CuAl2O4 spinel, Cl substituting for O, 12.5% Cl-doped by TASK → density of states within about 0.4 eV of the Fermi level 0.252 states/eV per atom, spin polarisation near the Fermi level -80.27 %, net spin moment of the cell 1 μB, largest spin moment on one atom 0.447 μB
MgHg2STeSe (#1) by DFT (PBEsol) → shear modulus (Hill average) 14.16 GPa, Young's modulus (Hill average) 38.63 GPa, energy of mixing from MgHg2STe2 and MgHg2SSe2 in the Cm structure -9.157 meV/atom, Poisson's ratio (Hill average) 0.364, longitudinal speed of sound in a polycrystal 3.207 km/s, transverse speed of sound in a polycrystal 1.481 km/s
BaAgCuSe2 (#67) by r2SCAN+SOC → volume 24.5 Å³/atom
Ca6GeO8 (#225), neutral O vacancy (6-fold site), 30-atom simulation cell, with respect to the elemental phases by HSE06 hybrid DFT (remark: doubtful: it includes the strain energy of another functional's geometry) → formation energy 7.08 eV
ScCuOS (#166), (11-20) facet, 9.0 Å thick layer by MACE-MPA-0+D3(BJ) (machine-learned potential) → surface energy 1.23 J/m2
ScTaAl4 (F-43m), La substituting for Sc, 1 in 4 by HSE06 hybrid DFT → density of states within about 0.4 eV of the Fermi level 0.212 states/eV per atom
MgTa2S4 (#44), neutral S vacancy (4-fold site), supercell size: 35 atoms by SCAN0 → calculated widest gap near the Fermi level 1.398 eV, calculated gap between filled and empty levels 1.398 eV
RbNaCdTe2 (#66) by DFT (PBEsol) → hole mass (harmonic mean over directions) 0.391 m_e, shear modulus (Hill average) 6.52 GPa, Young's modulus (Hill average) 17.17 GPa, Poisson's ratio (Hill average) 0.318, longitudinal speed of sound in a polycrystal 2.313 km/s, transverse speed of sound in a polycrystal 1.196 km/s
V5Cr4Zn (#123), (1 1 0) facet, 8.2 Å thick layer by HSE06 hybrid DFT → density of states within about 0.2 eV of the Fermi level 0.508 states/eV per atom
Zr2AgAl2 (#127) by EAM (force field) (remark: doubtful: it relaxed to a cell whose proportions differ from the given one's by over 8%) → elastic constant C11 88.67 GPa, elastic constant C12 94.46 GPa, elastic constant C13 98.24 GPa, elastic constant C33 113.9 GPa, elastic constant C44 40.86 GPa
Ti6InBi (Amm2), neutral Ti-on-In antisite, 32-atom cell by HSE06 hybrid DFT → density of states within about 0.4 eV of the Fermi level 0.795 states/eV per atom
Ca3Ni7Zn2 (C2/m), Cu substituting for Zn, 1 in 6 by optPBE-vdW (remark: doubtful: it includes the strain energy of another functional's geometry) → substitution energy 0.37 eV
LiZnCl3 (#12), 2D slab, 1 monolayer by MACE-MPA-0+D3(BJ) (machine-learned potential) → formation energy -1.56 eV/atom
Co2AgCu (#139) by EAM (force field) (remark: doubtful: it relaxed to a cell whose proportions differ from the given one's by over 8%; without LO-TO splitting) → highest zone-center phonon frequency 252 cm-1
MgZr3Co2 (#123), (1 0 1) facet, 5.9 Å thick layer by HSE06 hybrid DFT (remark: doubtful) → density of states within about 0.2 eV of the Fermi level 0.425 states/eV per atom
Ta2TiNb3Pt2 (C2) by MACE-MPA-0 (machine-learned potential) → bulk modulus 228 GPa
TiSnPtSe6 (#149), 2D slab, 1 monolayer by HISS+SOC → calculated smallest direct gap 1.554 eV
La2Pd2Ge, (100)-cut slab, thickness ≈ 11 Å, indices referred to the ordered cell by r2SCAN meta-GGA → work function 2.64 eV
RbAg3Br6 (#1), neutral Br vacancy (site 6 of 6), supercell size: 30 atoms by DFT (PBEsol) → mean outward shift of the defect site's first shell of neighbours -0.006 Å, largest shift of a host atom 2.340 Å
Pd2AgS3 (P-3m1), Cl substituting for S, 1 in 18 by DFT (PBEsol) → substitution energy -0.28 eV
Y2Sc3In3N8 (#115) by HSE06 hybrid DFT → calculated widest gap near the Fermi level 1.238 eV, calculated gap between filled and empty levels 1.238 eV
Co4Ni3Cu3 (P3m1), Al substituting for Co (site 3 of 4), 25% Al by PBEsol+DMFT → largest lasting moment of a d shell in the paramagnet 1.042 μB, largest instantaneous moment of a d shell 1.687 μB
CaGa4 (#12), (0 1 0) facet, 6.1 Å thick layer by r2SCAN+SOC (remark: doubtful: it includes the strain energy of another functional's geometry) → surface energy 0.92 J/m2
Sr2SnO4 (#138), Re substituting for Sr, on 1 of 8 sublattice sites by HSE06 hybrid DFT → lattice constant a 5.784 Å, lattice constant c 12.49 Å, change in volume per atom 0.402 %